DFT results

At the HSE06 hybrid DFT level, a neutral gallium-on-iridium antisite defect in Ti3Ir2CuGaAl2 in Amm2 (27 atoms/cell) shows a density of states within about 0.4 eV of the Fermi level of 0.394 states/eV per atom.
According to DFT-LDA, a freestanding sheet of InSnTe in R-3m (1L nanosheet) has an electron affinity of 4.7 eV.
According to HSE06 hybrid DFT, ZrNiSi (100) in Imm2 (film thickness 9.8 Å) has a calculated band gap of 0.0 eV.
At the HSE06 hybrid DFT level, In substituting for Ge in Ti4GeN3 in P63/mmc (25% In) shows a density of states within about 0.4 eV of the Fermi level of 0.329 states/eV per atom.
According to GGA-PBEsol, Ta4Ru in C2/m has a volume of 17 Å³ per atom.
According to DFT-LDA, BaMgBiH (101) in P4/nmm (film thickness 8.4 Å) has a calculated smallest direct gap of 1.186 eV.
At the HSE06+D3 level, a freestanding sheet of MgAu2F8 in C2/m (2-layer slab) shows a mean distance to the nearest neighbour of 1.925 Å, a height between the outermost atoms of 8.418 Å and a mean spacing of the layers of 5.425 Å.
According to GGA-PBEsol, Y3Co2Sn3 (010) in C2/m (film thickness 10.8 Å) has a work function of 4.2 eV.
According to DFT-LDA, antimony incorporated on the phosphorus sublattice (site 5 of 6) in TaNb3AsP3 in Cm (1/12 substitution) has a density of states within about 0.4 eV of the Fermi level of 0.281 states/eV per atom.
According to SevenNet-0 (machine-learned potential), a neutral scandium-site vacancy in ScMo5 in Cmmm (scandium-rich, 36 atoms/cell) has a formation energy of 2.3 eV.
At the r2SCAN meta-GGA level, the neutral lithium interstitial in disodium hexafluorotitanate in P-31m (27-atom supercell, referenced to the pure elements) shows a formation energy of -1.8 eV.
According to DFT-LDA, a neutral silicon-site vacancy (site 3 of 7) in Si11C in Pmm2 (silicon-rich, 48 atoms/cell) (remark: doubtful: it includes the strain energy of another functional's geometry) has a formation energy of 2.8 eV.
At the r²SCANh level, Ba2LuBiO6 in C2/m shows a calculated widest gap near the Fermi level of 3.306 eV and a calculated gap between filled and empty levels of 3.306 eV.
According to GGA-PBEsol, CaAuIn (100) in Pnma (film thickness 7.3 Å) has a density of states within about 0.2 eV of the Fermi level of 0.610 states/eV per atom.
According to r2SCAN meta-GGA, Zn5Cd3Hg2Se2Te8 in Pm has a hole mass (harmonic mean over directions) of 0.187 m_e.
At the HSE06+D3(BJ) level, tellurium incorporated on the selenium sublattice (site 2 of 2) in selenium monosulfide in P212121 (1/16 substitution) shows a calculated widest gap near the Fermi level of 2.031 eV and a calculated gap between filled and empty levels of 2.031 eV.